First-principles data

According to r²SCAN+rVV10, Pu₂USr₃P₆ [No. 12] has a theoretical E_gap of 0.00 eV.
At the hybrid DFT (HSE06) level, K4RhO5 [I4] shows a theoretical E_gap of 2.12 eV.
According to DFT (r2SCAN), AlMg₃Ba₂ [No. 166] has a theoretical E_gap of 0.00 eV.
At the hybrid DFT (HSE06) level, Bi₄Al₂Sr₃ [No. 15] shows a theoretical E_gap of 0.63 eV.
At the DFT (r2SCAN) level, ZnSr₅ [No. 12] shows a theoretical E_gap of 0.00 eV.
According to hybrid DFT (HSE06), SnPtPd [No. 194] has a theoretical E_gap of 0.00 eV.
At the hybrid DFT (HSE06) level, AmFr₂Cl₆ [No. 139] shows a theoretical E_gap of 1.67 eV.
At the DFT (r2SCAN) level, CoFe₂Zr₃ [No. 65] shows a theoretical E_gap of 0.00 eV.
According to r²SCAN+rVV10, C₂₀H₁₃N₃OS [No. 2] has a theoretical E_gap of 1.72 eV.
At the DFT (r2SCAN) level, Pb3Cu3(PO4)4 [C2/c] shows a theoretical E_gap of 1.27 eV.
According to hybrid DFT (HSE06), C₁₀H₂₂Cl₄N₂Pt [No. 14] has a theoretical E_gap of 3.92 eV.
At the hybrid DFT (HSE06) level, RuFeSrAs₂ [No. 119] shows a theoretical E_gap of 0.00 eV.
According to hybrid DFT (HSE06), Cu₂Mn₃TiP₆O₂₄ [No. 1] has a theoretical E_gap of 2.10 eV.
According to DFT (r2SCAN), NH₄CaCl₃ [No. 26] has a theoretical E_gap of 5.70 eV.
At the hybrid DFT (HSE06) level, ordered Hf₀.₅Ti₂.₅N₂ [No. 12] shows a theoretical E_gap of 0.00 eV.
At the r²SCAN+U level, UPbLi₂Cl₈ [No. 2] shows a theoretical E_gap of 1.77 eV.
According to GW (G0W0 from r²SCAN), Sn₃Sr₄O₁₀ [No. 139] has a theoretical E_gap of 4.23 eV.
At the hybrid DFT (HSE06) level, PuNaCsBr₆ [No. 163] shows a theoretical E_gap of 2.30 eV.
According to DFT (r2SCAN), Cu₂Zr₂GeSiP₂ [No. 115] has a theoretical E_gap of 0.00 eV.
According to hybrid DFT (HSE06), V₃As₂O₉ [No. 100] has a theoretical E_gap of 3.71 eV.
According to DFT (r2SCAN), YSeF [P63/mmc] has a theoretical E_gap of 2.25 eV.
According to r²SCAN+rVV10, CuCeNaCl₆ [No. 15] has a theoretical E_gap of 0.00 eV.
According to hybrid DFT (HSE06), AuAgF₇ [No. 62] has a theoretical E_gap of 2.70 eV.
According to hybrid DFT (HSE06), Ce₂Li₂As₂O [No. 139] has a theoretical E_gap of 0.15 eV.
According to hybrid DFT (HSE06), V₂PuTlO₈ [No. 12] has a theoretical E_gap of 2.57 eV.
At the hybrid DFT (HSE06) level, AgHgPuO5 [C2/c] shows a theoretical E_gap of 1.86 eV.
At the hybrid DFT (HSE06) level, HfAg₂S₃ [No. 12] shows a theoretical E_gap of 2.06 eV.
At the hybrid DFT (HSE06) level, Sr3CaLa2Te6 [C2/m] shows a theoretical E_gap of 0.00 eV.
At the DFT (r2SCAN) level, GaInZnMg₂ [No. 11] shows a theoretical E_gap of 0.00 eV.
At the hybrid DFT (HSE06) level, K3In2I5 [C2/m] shows a theoretical E_gap of 2.98 eV.
According to DFT (r2SCAN), Ag₂BaP₂ [No. 139] has a theoretical E_gap of 0.00 eV.
At the DFT (r2SCAN) level, Al₅CrSc [No. 123] shows a theoretical E_gap of 0.00 eV.